DFT results

Task: estimate the r²SCAN result for Mg<sub>7</sub>Si<sub>3</sub>Te [R3m].
Answer: volume 23.7 Å³ per atom

Task: estimate the r²SCAN+rVV10 result for Cs<sub>2</sub>Mn<sub>7</sub>As<sub>4</sub>Te<sub>2</sub> [Fmm2] (remark: the magnetic order is undecided).
Answer: largest atomic moment 4.14 μB and magnetisation 0.15 T

Q: What does HSE06 give for LiLa(SO<sub>4</sub>)<sub>2</sub> [P-3m1]?
A: The calculated band gap is 6.89 eV.

Task: estimate the r²SCAN result for BaSrHf2O6 [Pmma].
Answer: density 7.95 g/cm³, energy above competing phases 11 meV/atom and cohesive energy 7.00 eV/atom